r²SCAN+rVV10 predicts that monoclinic Sr₂Mg₂As₃ [No. 12] has an energy above the ground-state hull of 26 meV per atom, a cohesive energy per atom of 3.56 eV per atom and a density of 4.14 g/cc. r²SCAN+rVV10 predicts that monoclinic NaSnICl₂ [No. 11] has an energy above the ground-state hull of 45 meV per atom, a cohesive energy per atom of 3.08 eV per atom, a density of 3.62 g/cc and a DFT+SOC formation energy of -1.339 eV per atom.